compound	symmetry	case	functional	remark	result
zinc blende SiGe	-	defect pair of a silicon vacancy and boron replacing silicon (V_Si–B_Si), an ordered alloy, in its lowest form at each charge	HSE	not checked against measurements	relaxation volume in charge state 0 -24.4 Å³; biaxial strain coefficient of the defect formation energy ((001) plane, tensile positive), lowest value over all orientations, charge state 0 149 meV/%; (dE_f/dε_∥)_max over orientations, (001) biaxial strain, tension positive, q = 0 203 meV/%; lowest slope of formation energy vs. tensile strain among defect orientations, uniaxial stress along [110], charge 0 39 meV/%; highest slope of formation energy vs. tensile strain among defect orientations, uniaxial stress along [110], charge 0 156 meV/%
InP	-	phosphorus vacancy (V_P), in its lowest form at each charge	DD-r²SCAN	-	relaxation volume at charge +1, Fermi level at the top of the valence band -8.3 Å³; relaxation volume in charge state +1 with the Fermi level at the conduction band minimum 5.8 Å³; min. slope of formation energy vs. (001) biaxial tensile strain across orientational variants of the defect, q = +1, EF = VBM 18 meV/%; upper bound over defect orientations of the formation energy change per unit tensile biaxial strain in the (001) plane, charge +1, Fermi level at VBM 65 meV/%; strain derivative of the defect formation energy for uniaxial stress along [110] (tensile strain positive), charge state +1, EF at the VBM, minimum over defect orientations -6 meV/%; strain coefficient of the formation energy (tension positive) for uniaxial loading along [110] with free lateral relaxation, most positive over orientations, charge +1, Fermi level at EV 70 meV/%
HfO₂	Pca2₁, No. 29	defect pair of an oxygen vacancy and fluorine replacing oxygen (V_O–F_O), in its lowest form at each charge	DD-r²SCAN	not checked against measurements	relaxation volume in charge state 0 -0.8 Å³
AlN	-	defect pair of a nitrogen vacancy and magnesium replacing aluminum (V_N–Mg_Al), in its lowest form at each charge	DD-r²SCAN	not checked against measurements	relaxation volume at charge +2, Fermi level at the top of the valence band 11.0 Å³; relaxation volume in charge state +2 with the Fermi level at the conduction band minimum 25.0 Å³; linear strain dependence of the formation energy under in-plane biaxial tension on (001), defect charge +2, Fermi level pinned at the valence band edge -81 meV/%; strain derivative of the defect formation energy for uniaxial stress along [100] (tensile strain positive), charge state +2, EF at the VBM, minimum over defect orientations -46 meV/%; strain coefficient of the formation energy (tension positive) for uniaxial loading along [100] with free lateral relaxation, most positive over orientations, charge +2, Fermi level at EV -20 meV/%
Rh	Fm-3m	vanadium (V, which isn't a vacancy) on Rh's site next to a vacancy of Rh, in the lowest form on its migration path	RPBE	a rival form or path lies close; the same calculation in PBEsol missed its lab check	defect relaxation volume -5.8 Å³
hexagonal La₂O₃	-	yttrium replacing lanthanum (Y_La), in its lowest form at each charge	DD-r²SCAN	not checked against measurements	relaxation volume at charge -1, Fermi level at the top of the valence band -4.0 Å³; relaxation volume in charge state -1 with the Fermi level at the conduction band minimum -4.5 Å³
α-quartz SiO₂	-	defect pair of an oxygen vacancy and magnesium replacing silicon (V_O–Mg_Si), in its lowest form at each charge	HSE	energies and stresses disagree on it; not checked against measurements	relaxation volume in charge state 0 7.8 Å³
Cu	Fm3̄m, No. 225	cobalt at a substitutional site (Co_Cu)	r²SCAN	-	defect relaxation volume (216-site supercell) 0.5 Å³; shortest defect–Cu distance 2.53 angstrom; Bader charge on the Co point-defect atom 0.19 e; on-site magnetic moment of the Co point defect, component along the net moment of the supercell 1.84 μB